Simulation summary

[HSE06] ilmenite-type MnSnO3: calculated band-gap energy = 2.36 eV
[PET-MAD-S 1.6 (machine-learned potential)] rhombohedral Mg5S4Se (R3m, No. 160): atomic volume = 23.4 A^3/atom